formula & symmetry & system & method & remark & result \\
\hline
W$_{2}$C & P-31m & substitutional In impurity at the C site, energetically preferred site among the inequivalent ones & r²SCAN & not checked against measurements & solution energy (against bulk In and diamond) 7.39 eV \\
ZrSi$_{2}$ & Cmcm & substitutional Na impurity at the Zr site & r²SCAN & not checked against measurements & solution energy (against bulk Na and bulk Zr) 3.31 eV \\
Ti2CN & I41/amd & Pt on N's site, an ordered alloy & RPBE on r2SCAN geometries & not checked against measurements & solution energy (against bulk Pt and N2) 5.83 eV \\
Au & Fm-3m & Be on Au's site & r²SCAN & not checked against measurements & solution energy (against bulk Be) 0.43 eV \\
Nb$_{4}$N$_{3}$ & I4/mmm & substitutional Y impurity at the Nb site, energetically preferred site among the inequivalent ones & r²SCAN & not checked against measurements & solution energy (against bulk Y and bulk Nb) -0.50 eV \\
amorphous InGaZnO4 & - & one Ar atom, at one cell's lowest site, centred 1.24 Å from the nearest atom of the undisturbed glass, closest contact Ar to O 2.67 Å & rev-vdW-DF2 on r2SCAN+rVV10 geometries & not checked against measurements; a learned potential made the glass; bonds of the glass change & solution energy (from the free gas, negative if bound) 1.48 eV \\
an extra La atom in amorphous Y2Si2O7 & - & charge +2, Fermi level at mid-gap, mean over cells' lowest sites & r²SCAN & not checked against measurements; a learned potential made the glass; charge or spin leaves the guest in some cells & solution energy (against bulk La) -2.66 eV; solution energy (against a free La atom) -6.59 eV \\
RhSi & Pnma & La on Rh's site, rich limits set by the pure elements or spontaneous vacancies, ignoring other compounds & PBEsol on r2SCAN geometries & not checked against measurements & solution energy (Rh-rich, La from bulk La) 3.52 eV; solution energy (Si-rich, La from bulk La) 1.75 eV \\
Ti$_{5}$Si$_{3}$ & P6$_{3}$/mcm & substitutional La impurity at the Si site & optB86b-vdW on r2SCAN geometries & not checked against measurements & solution energy (against bulk La and bulk Si) 5.19 eV \\
glassy Y$_{2}$O$_{3}$ & - & one triplet O2 molecule, lowest-energy site in one cell, centered 1.37 Å from the nearest atom of the pristine glass, shortest O–O contact 2.54 Å & r2SCAN on r2SCAN+rVV10 geometries & not checked against measurements; a learned potential made the glass; bonds of the glass change; the search can miss sites where the gas takes an electron or reacts; counted from a lower form of the glass; the gas is partly an ion, which semilocal DFT favours; some of the gas's spin passes to the glass & solution energy (from the free gas, negative if bound) 0.42 eV \\
TaN & P-62m & substitutional Ru impurity at the Ta site, lowest-energy inequivalent site, rich limits bounded by the elemental phases or spontaneous vacancy formation, competing compounds not considered & r²SCAN & not checked against measurements; may not be converged with the cell's size & solution energy (Ta-rich, Ru from bulk Ru) 3.31 eV; solution energy (N-rich, Ru from bulk Ru) 0.61 eV \\
Al$_{3}$Ti & I4/mmm & V_Ti–I complex, I coordination: 3 Ti + 9 Al, one Al shifted from Al site to Ti site, includes vacancy creation, reference states: gaseous I2 for I, pure element for removed Ti & r2SCAN+rVV10 on rescaled r2SCAN geometries & not checked against measurements & solution energy (without zero-point energy) 4.46 eV; solution energy (with zero-point energy from r2SCAN) 4.48 eV \\
NbN & P-6m2 & Cd in an interstitial position & optB86b-vdW on r2SCAN geometries & not checked against measurements; a structure wasn't relaxed in its final electronic state; a lower, disordered structure isn't counted; it pushes an atom of Nb off its site & solution energy (against bulk Cd) 13.74 eV \\
borosilicate glass with four B to 15 Si (modelled as Si30B8O72) & - & one triplet O2 molecule, at one cell's lowest site, centred 3.22 Å from the nearest atom of the undisturbed glass, closest contact O to B 3.16 Å & PBE0-D3(BJ) on r2SCAN+rVV10 geometries & not checked against measurements; the glass is a bond-switching model; the search can miss sites where the gas takes an electron or reacts & solution energy (from the free gas, negative if bound) -0.22 eV \\
TiN & Fm-3m & substitutional Sc impurity at the Ti site, Δμ$_{i}$ ≤ 0 and vacancy E$_{f}$ ≥ 0 as the only bounds on the rich limits, no limits from other compounds & r²SCAN & not checked against measurements & solution energy (Ti-rich, Sc from bulk Sc) -1.26 eV; solution energy (N-rich, Sc from bulk Sc) -3.48 eV \\
AlTa$_{2}$C & P6$_{3}$/mmc & V_Al–Cl complex, Cl adjacent to 3 Ta, relative to the defect-free crystal and gas-phase Cl$_{2}$, pure Al as reservoir for the removed Al & RPBE on rescaled r2SCAN geometries & not checked against measurements & solution energy (without zero-point energy) 2.78 eV; solution energy (with zero-point energy from r2SCAN) 2.82 eV \\